Computed values

Task: estimate the r²SCAN+rVV10 result for ZrO(CO<sub>3</sub>) [Pbcm].
Answer: calculated density 3.70 g cm⁻³, decomposition energy (negative if stable) 78 meV/atom and cohesive energy 6.70 eV atom⁻¹